Calculated properties

| Compound | Case | Theory | Remark | Solute-induced increase in specific grain boundary resistance [fΩ m²] | Sharvin-corrected specific resistance [fΩ m²] | Electron reflection coefficient R (mean) [%] | Landauer conductance per unit cross-sectional area [×10¹⁵ S/m²] |
|---|---|---|---|---|---|---|---|
| Ti at the Σ9 (114)[1-10] symmetric tilt grain boundary in bcc W | substituting for W, 4.69 solute atoms per nm² | PBEsol with spin–orbit coupling + Landauer transport | the same calculation in r2SCAN missed its lab check on pure metals' clean boundaries; may not be converged | -0.040 | 1.56 | 55.7 | 0.3580 |
| F at the (221)[1-10] Σ9 STGB of fcc Ir | solute in place of Ir, solute density per area 4.51 nm⁻² | r2SCAN + Landauer transport | this method missed its lab check on pure metals' clean boundaries; the solute changed the boundary's structure; may not be converged | 0.196 | 0.830 | 61.9 | 0.7452 |
| Ru at the (221)[1-10] Σ9 STGB of fcc Rh | solute in place of Rh, solute density per area 1.15 nm⁻² | PBEsol + Landauer transport | the same calculation in r2SCAN missed its lab check on pure metals' clean boundaries; may not be converged | 0.018 | 0.425 | 48.8 | 1.148 |
| Ta at the Σ19 (331)[1-10] symmetric tilt grain boundary in fcc Cu | substituting for Cu, 0.9 solute atoms per nm² | PBEsol + Landauer transport | the same calculation in r2SCAN missed its lab check on pure metals' clean boundaries; may not be converged | 0.192 | 0.444 | 33.9 | 0.7639 |